{"formula": "BaUCuAs3", "sg": "Cmcm", "xc": "r²SCAN+rVV10", "magnitude of the Cu quadrupole coupling constant [MHz]": 4.11, "Cu NQR frequency ν_NQR (highest line) [MHz]": 2.34}
{"formula": "CaLa₂Te₄", "sg": "Cmcm", "xc": "r²SCAN+rVV10", "magnitude of the La quadrupole coupling constant [MHz]": 12.9, "La NQR frequency ν_NQR (highest line) [MHz]": 2.75}